DFT results

TlPS3 (Immm) was studied in r2SCAN meta-GGA, where its E_f equals -0.44 eV per atom.